DFT-r2SCAN run on copper gallium telluride (Cu2Ga4Te7) (C2), temperature: 300 finished: c-axis lattice thermal conductivity at 300 K from the Boltzmann transport equation with r2SCAN = 5.43 W/m·K
r2SCAN+rVV10 run on ordered Hg0.5Cd0.25Zn0.25S (I-42m), temperature: 300 finished: c-axis lattice thermal conductivity at 300 K from the Boltzmann transport equation with r2SCAN = 0.65 W/m·K
DFT-r2SCAN run on Al1 C3 N1 Si3 (P3m1), temperature: 300 finished: c-axis lattice thermal conductivity at 300 K from the Boltzmann transport equation with r2SCAN = 229.45 W/m·K
r2SCAN+rVV10 run on Cu1 Ga1 Hg2 Mg1 Te5 (C2221), temperature: 300 finished: c-axis lattice thermal conductivity at 300 K from the Boltzmann transport equation with r2SCAN = 0.94 W/m·K
r2SCAN+rVV10 run on Cs2CdSnSe4 (C2/c), temperature: 300 finished: c-axis lattice thermal conductivity at 300 K from the Boltzmann transport equation with r2SCAN = 0.23 W/m·K
r2SCAN+rVV10 run on Cd1 Cs1 Rb1 Sn1 Te4 (Fdd2), temperature: 300 finished: c-axis lattice thermal conductivity at 300 K from the Boltzmann transport equation with r2SCAN = 0.23 W/m·K
r2SCAN+rVV10 run on zinc beryllium selenide (ZnBe2Se3) (P3m1), temperature: 300, grain: 20 finished: c-axis lattice thermal conductivity at 300 K from the Boltzmann transport equation with r2SCAN = 16.92 W/m·K
DFT-r2SCAN run on ytterbium osmium hydride (Yb2OsH6) (Fm-3m), temperature: 300 finished: c-axis lattice thermal conductivity at 300 K from the Boltzmann transport equation with r2SCAN = 8.97 W/m·K
DFT-r2SCAN run on Be2 N3 P1 (Cc), temperature: 300 finished: c-axis lattice thermal conductivity at 300 K from the Boltzmann transport equation with r2SCAN = 160.08 W/m·K
DFT-r2SCAN run on Ge3 N4 (P-43m), temperature: 300 finished: c-axis lattice thermal conductivity at 300 K from the Boltzmann transport equation with r2SCAN = 103.34 W/m·K
DFT-r2SCAN run on As4 Ca1 Cu1 Lu1 Zn3 (P3m1), temperature: 300 finished: c-axis lattice thermal conductivity at 300 K from the Boltzmann transport equation with r2SCAN = 1.39 W/m·K
r2SCAN+rVV10 run on ordered Al2Sn0.5Ge0.5Sb2 (R3m), temperature: 300 finished: c-axis lattice thermal conductivity at 300 K from the Boltzmann transport equation with r2SCAN = 25.80 W/m·K
DFT-r2SCAN run on zirconium tin oxide (ZrSnO4) (P2/c), temperature: 300 finished: c-axis lattice thermal conductivity at 300 K from the Boltzmann transport equation with r2SCAN = 13.74 W/m·K
DFT-r2SCAN run on zinc selenide (ZnSe), temperature: 300 finished: c-axis lattice thermal conductivity at 300 K from the Boltzmann transport equation with r2SCAN = 19.70 W/m·K [observed: thermal conductivity = 18 W/(m K) (polycrystal, CVD)]
r2SCAN+rVV10 run on ordered CdSb0.25P0.75 (Pc), temperature: 300 finished: c-axis lattice thermal conductivity at 300 K from the Boltzmann transport equation with r2SCAN = 0.96 W/m·K
DFT-r2SCAN run on ordered TiNiGe0.5Si0.5 (P-4m2), temperature: 300 finished: c-axis lattice thermal conductivity at 300 K from the Boltzmann transport equation with r2SCAN = 24.13 W/m·K, relative increase in r²SCAN κ_lat at T = 300 K on removing phonon-isotope scattering = 12.0 %